Computed values

MgIn2SeSTe2 [P1] / PET-OMat-S (machine-learned potential) / formation energy per atom -0.63 eV atom⁻¹
CaLu2O4 [Fd-3m], neutral Lu vacancy, 28-atom cell / r2SCAN+rVV10 / total spin moment per cell 3 μB / highest spin magnetic moment among all atomic sites 0.445 μB
CdZn₃S₂Se₂ [P4̄m2] / MS1 / calculated largest E_g near the Fermi energy 1.758 eV / calculated HOMO-LUMO energy gap ΔE_HL 1.758 eV
TaMo₃Ir₈Co₄ [Cm] / HSE / calculated E_gap 0.00 eV